formula, space group, functional, formation energy [eV per atom]
AtNZr, No. 59, r2SCAN+rVV10, -1.5
ordered Hf0.25Ti0.75As0.5P0.5, No. 156, DFT-r2SCAN, -1.3
thallium neptunium niobium oxide (TlNpNbO6), No. 163, r2SCAN+U, -2.6
titanium molybdenum carbide (Ti2MoC3), No. 62, DFT-r2SCAN, -0.7
magnesium indium telluride (MgInTe2), No. 166, r2SCAN+rVV10, -0.7
sodium cobalt gold hydride (Na2CoAuH6), No. 164, DFT-r2SCAN, -0.2
Sr2Au2Ge3, Cmcm, DFT-r2SCAN, -0.6
IrPd4Al5, P4/mmm, DFT-r2SCAN, -0.9
Rb2CaVF6, Fm-3m, r2SCAN+U, -3.4
Ca3Ag7Ge4, Imm2, DFT-r2SCAN, -0.3
Sr6Rh2Sn intermetallic, No. 71, DFT-r2SCAN, -0.3
LaY4Au5 intermetallic, No. 123, DFT-r2SCAN, -0.9
Rb2NaPu3O12, R-3m, DFT-r2SCAN, -2.3
IrP2S7Tl, No. 5, DFT-r2SCAN, -0.4
Mg5RhAg intermetallic, No. 123, DFT-r2SCAN, -0.2
CrPt2Au intermetallic, No. 123, DFT-r2SCAN, -0.2